{"formula": "bixbyite In₂O₃", "sg": "Ia-3, cubic", "case": "Al-N pair (AlIn–NO), charge 0, spin 1/2, on the In site with 6 O at a mean 2.18 Å, about C1 symmetry, nucleus: In with 5 O at 2.11 to 2.22 Å and 1 N at 2.47 Å, 2.47 Å from the atom with the most spin", "xc": "DD-PBE0 on HSE06 geometries", "¹¹⁵In nuclear quadrupole coupling constant [MHz]": -151, "Voronoi spin population of the atom [electrons]": 0.019}
{"formula": "monoclinic Ga1 In1 O4 Zn1", "sg": "P2/m, monoclinic", "case": "Re substitutional on Ga (ReGa), Ga and Zn ordered in rows, charge +2, spin 1, about Cs symmetry, nucleus: In with 6 O at 2.15 to 2.31 Å, 3.69 Å from the atom with the most spin", "xc": "DFT-HSE06", "¹¹⁵In nuclear quadrupole coupling constant [MHz]": 219, "asymmetry parameter of the electric-field-gradient (EFG) tensor": 0.49, "Voronoi spin population of the atom [electrons]": 0.005, "s contribution to the site's PAW-sphere spin magnetisation [electrons]": 0.002, "net p-electron spin within the atom's projector augmented-wave sphere [electrons]": 0.002, "d contribution to the site's PAW-sphere spin magnetisation [electrons]": 0.001}
{"formula": "rutile SnO2", "sg": "P42/mnm", "case": "In on Sn's site next to In on Sn's site, charge 0, spin 1, about Cs symmetry, nucleus: In with 6 O at 2.07 to 2.23 Å, part of the defect, 2.23 Å from the atom with the most spin", "xc": "DFT-HSE06", "¹¹⁵In nuclear quadrupole coupling constant [MHz]": -122, "asymmetry parameter of the electric-field-gradient (EFG) tensor": 0.59, "Voronoi spin population of the atom [electrons]": -0.004, "s contribution to the site's PAW-sphere spin magnetisation [electrons]": -0.003, "net p-electron spin within the atom's projector augmented-wave sphere [electrons]": -0.005, "d contribution to the site's PAW-sphere spin magnetisation [electrons]": -0.001}
{"formula": "O1 Zn1", "case": "Ag-In pair (AgZn–InZn), charge +1, spin 1/2, about C1 symmetry, nucleus: In with 4 O at 2.01 to 2.06 Å, part of the defect, 3.55 Å from the atom with the most spin", "xc": "PBEsol on HSE06 geometries", "¹¹⁵In nuclear quadrupole coupling constant [MHz]": -89.6, "Voronoi spin population of the atom [electrons]": 0.000}